crystal & space group & case & functional & remark & calculated band gap [eV] & experiment \\
\hline
BeZnSn$_{2}$As$_{4}$ (100) surface & I$\bar{4}$, No. 82 & 14.3 Å film & r2SCAN & - & 1.18 & - \\
InGa$_{2}$Al$_{2}$Sb$_{5}$ (010) surface & Cm, No. 8 & 6.6 Å film & HISS & - & 0.73 & - \\
YCoSn (100) surface & Pnma, No. 62 & 3.6 Å film & PBEsol+DMFT & - & 0.00 & - \\
In$_{6}$HgTe$_{4}$ (110) surface & P$\bar{1}$, No. 2 & 4.0 Å film & HSE12 & - & 0.99 & - \\
Na$_{3}$MoO$_{3}$F$_{3}$ & R3, No. 146 & - & PBEsol0 & - & 6.50 & - \\
In4AlP4Sb & Cm & (11-20) surface, 6.3 Å film & r2SCAN+D3(BJ) & - & 0.73 & - \\
Sc$_{2}$InAlN$_{4}$ (110) surface & P4/mmm, No. 123 & 4.4 Å film & HSE06 & - & 1.47 & - \\
TiNiCuAl & - & slab model of the (110) surface, about 8 Å thick, with Pt for the outermost Al & HSE06 & - & 0.00 & - \\
Sc$_{2}$Cu$_{2}$In (100) surface & P4/mbm, No. 127 & 14.3 Å film & HSE06 & - & 0.00 & - \\
VNb$_{2}$TaO$_{8}$ (010) surface & Imm2, No. 44 & 6.8 Å film & HSE06 & not the ground state; doubtful & 0.77 & - \\
Sr$_{2}$PtH$_{6}$ (110) surface & Cmce, No. 64 & 7.7 Å film & WC & - & 2.06 & - \\
NpNi2Ge2 & I4/mmm & (100) surface, 4.0 Å film & r2SCAN & not the ground state & 0.00 & - \\
NaBeP & P4/nmm & - & rMGGAC & - & 2.36 & - \\
Y$_{3}$NpH$_{8}$ & Pm$\bar{3}$m, No. 221 & - & PBEsol & not the ground state & 0.00 & - \\
body-centered tetragonal gallium (110) surface & - & 9.9 Å film & HSE12s & - & 0.00 & bulk Ga (phase not stated): band gap 0 eV (a metal, no gap) \\
WPt & Pmma & - & AM05 & - & 0.00 & - \\
tin diselenide & Fdd2, No. 43 & - & r2SCAN & - & 1.78 & SnSe2 (CdI2 type, P-3m1): band gap 1.03 eV (single crystal, 77 K, indirect, forbidden transitions, phonon energy ignored, optical absorption edge) \\
ZrTa$_{2}$MoSiGe & C2, No. 5 & - & BLYP & - & 0.00 & - \\
Co$_{3}$Zn$_{2}$Ge$_{2}$ (0001) surface & R$\bar{3}$m, No. 166 & 12.9 Å film & TASK & - & 0.00 & - \\
GaAl$_{3}$N$_{3}$Sb & P3m1, No. 156 & 2D sheet, 2 layers & r2SCAN & - & 0.00 & - \\
Co$_{3}$In$_{2}$O$_{8}$ (110) surface & C2/m, No. 12 & 4.9 Å film & HISS & - & 1.80 & - \\
Nb$_{5}$Sn (100) surface & Cmmm, No. 65 & 4.6 Å film & HSE06 & - & 0.00 & - \\
GaAlBAs$_{3}$ & Imm2, No. 44 & - & HSE06 & - & 1.39 & - \\
Al12Si & Im-3 & (001) surface, 11.4 Å film & r2SCAN & - & 0.00 & - \\
Li$_{4}$TaNbV$_{2}$S$_{8}$ & Imm2, No. 44 & - & HSE06 & - & 0.36 & - \\
ordered MoS$_{0.5}$Te$_{1.5}$ & C2/m, No. 12 & 2D sheet, 1 layer & HISS+SOC & - & 1.37 & - \\
AgCuIn$_{2}$Bi$_{2}$ (110) surface & F222, No. 22 & 4.8 Å film & r2SCAN & - & 0.00 & - \\
SrMgAg & - & slab model of the (100) surface, about 9 Å thick (on the ordered crystal's own axes), with Cu for the outermost Ag & HSE06 & - & 0.00 & - \\
CsClF$_{6}$ & R$\bar{3}$, No. 148 & - & evGW0@PBEsol & - & 7.16 & - \\
Ba$_{3}$Fe$_{2}$O$_{8}$ & R$\bar{3}$m, No. 166 & - & WC & - & 0.00 & - \\
BSi$_{2}$P (110) surface & I$\bar{4}$2d, No. 122 & 8.8 Å film & HSE12s & doubtful: the k-mesh, or the interpolation on it, may be too coarse & 0.00 & - \\
rhodium diarsenide (001) surface & P2$_{1}$/c, No. 14 & 11.2 Å film & vdW-DF-cx & - & 0.00 & bulk RhAs2 (P21/c): optical gap 1.15 eV (powder, 298 K, diffuse reflectance) \\